DFT-r2SCAN predicts that Nb5Pb (Cmmm) (+0.5% biaxial strain in the (010) plane) has a unit-cell edge length a of 4.701 Å, a lattice parameter b of 13.77 Å, a unit-cell parameter c of 3.515 Å, a volumetric mass density of 9.801 g/cc, an average nearest-neighbor distance ⟨dNN⟩ of 2.844 Å and a minimum first-shell coordination distance d_min of Pb of 2.935 Å.
optB88-vdW gives TaCu2 (I4/mmm) an electronic density of states near the Fermi level (within about 0.2 eV) of 0.802 states/eV per atom and a mean Fermi speed of 5.346 10⁵ m/s.
DFT-r2SCAN gives Pb3Zn3S2Se4 (P-3m1) a volume of 22.9 Å3/atom.
DFT-PBEsol predicts that Eu3SnZnTe5 (R3m) (+1.5% biaxial strain in the (0001) plane) (remark: doubtful: the average over energy may be far from the value at the Fermi level itself, and can even change the other way) has an electronic density of states near the Fermi level (within about 0.2 eV) of 1.372 states/eV per atom and a spin polarisation in the vicinity of the Fermi level of 93.50 %.
HSEsol gives Nb5Ge3 (I4/mcm) a volume of 16.3 Å3/atom.
rev-vdW-DF2 gives S (P-1) (at 1.5 GPa) (remark: doubtful) a CBM effective mass of 0.82 m_e.
DFT-PBEsol gives KSbF6 (Fm-3m) (+1% uniaxial strain along [001]) (remark: without LO-TO splitting) a highest phonon wavenumber at q = 0 (without LO–TO splitting) of 640 cm-1.
rVV10 gives CS2 (Cmce) (+3% biaxial strain in the (010) plane) a volume of 25.3 Å3/atom.
DFT-PBEsol gives HgZnSe2 (Cm) (Cm order with 54% unlike pairs) a theoretical bandgap energy of 0.00 eV.
DFT-HSE06 gives Sc2In3Ga2N7 (I4mm) (at 2 GPa) a theoretical bandgap energy of 1.15 eV.
DFT-HSE06 predicts that SnFe3 (Pm-3m) has a theoretical bandgap energy of 0.00 eV.
DFT-HSE06 gives Sc2Cu2Al2InSn (Cmmm) (remark: without LO-TO splitting) a highest phonon wavenumber at q = 0 (without LO–TO splitting) of 307 cm-1.
PBEsol+SOC gives Ba3FeSn2O9 (P-3m1) (at 2.5 GPa) (remark: doubtful: the smearing may have much effect on the result) a magnetic moment per atom of 0.27 Bohr magnetons per atom.
DFT-PBEsol predicts that Li4UO5 (I4/m) (+1.5% biaxial strain in the (001) plane) has a static dielectric constant of 17.3.
In experiments on unstrained MnTe (NiAs type, P63/mmc), the ordered moment is 5 μB (for Mn). DFT-PBEsol gives wurtzite MnTe (P63mc) (-1% biaxial strain in the (10-10) plane) (remark: not the ground state) an electronic density of states near the Fermi level (within about 0.2 eV) of 0.658 states/eV per atom, a mean Fermi speed of 1.389 10⁵ m/s, a spin polarisation in the vicinity of the Fermi level of -69.99 %, a largest atomic spin magnetic moment of 4.277 Bohr magnetons, an E_strained − E_unstrained of 1.038 meV atom⁻¹ and a ⟨σ∥⟩ (tension positive) of -0.464 GPa.
PET-OMat-S (machine-learned potential) predicts that Fe3Mn2Pt4Ni3 (P2/m) (remark: not the ground state; without LO-TO splitting) has a highest phonon wavenumber at q = 0 (without LO–TO splitting) of 257 cm-1.